First-principles data

methanol vapor adsorbed on unpassivated Mo(110) (molecularly adsorbed at 0.89 per nm²) was studied in vdW-DF2 (remark: at best metastable, as a reacted form is lower in r2SCAN+rVV10), where its shortest O_ads–Mo_surf bond distance equals 2.36 Å.
Within RPBE, OH adsorbate on a bare β-Mo2N(001) slab (molecularly adsorbed at 0.69 per nm²) (remark: the surface is metastable, as it has a lower form) is found to have a shortest O_ads–Mo_surf bond distance of 1.98 Å.